Calculated properties

[r²SCAN+rVV10] Zn2AlSbSe2 in P3m1: mean energy of the longitudinal polar phonons = 29 meV, static permittivity behind the polarons = 10.7